* amorphous SiO2 with 4.1 OH per 100 Å² of surface, reaction WF6 → WF5* + F* at a full inhibitor layer of acetic acid (bound by AcOH + OH* → C2H3O2* + H2O; 3.4 per nm²), less one molecule per cell,, cell footprint 1.45 nm², gas pressure set to 10 Pa: transition-state theory on rev-vdW-DF2//r²SCAN+rVV10 (remark: not checked against measurements; one patch of a glass that a learned potential made; the slab has a lower form; with estimated vibrations) log10 k_fwd (k_fwd in s⁻¹, adsorbed reactant) at 400 °C 1.8
* elementary step *H2 → 2 *H on Ru(10-15) in the presence of 2.4 adsorbed EtCp per nm², supercell area of 1.69 nm²: r²SCAN+rVV10//rev-vdW-DF2 (remark: the same calculation in rev-vdW-DF2 missed its lab check on clean surfaces' barriers) reverse activation energy relative to the separately adsorbed products 0.89 eV, apparent activation barrier, referenced to the gas-phase reactant -0.35 eV